Computed values

compound & symmetry & system & method & remark & heat of solution without zero-point correction [eV] & ZPE-corrected solution energy (ZPE from r2SCAN) [eV] \\
\hline
trigonal Ni$_{2}$Al$_{3}$ & #164 & boron at an interstitial site, most stable site, B taken from B2H6 with release of H2 & PBEsol on rescaled r2SCAN geometries & not checked against measurements; the lowest interstitial has a host atom off its site, which may take a high barrier to reach; in the undisturbed crystal it would dissolve less, bind to vacancies more strongly and perhaps move faster & 1.69 & 1.31 \\
tetragonal TiAl$_{3}$ & #139 & phosphorus at an interstitial site, most stable site, P next to 5 Al and 4 Ti, host Al displaced off the lattice sites, P taken from PH3 with release of H2 & RPBE on rescaled r2SCAN geometries & not checked against measurements & 1.64 & 1.47 \\